formula  space group  functional  result
MgInGa₂  Cmcm, orthorhombic  r2SCAN  resistivity times mean free path along worst axis 20.3 ×10⁻¹⁶ Ω m²
AgMn2Cl6  P-31m  r2SCAN+U  resistivity times mean free path along worst axis 54.8 ×10⁻¹⁶ Ω m²; spin polarisation of current 100 %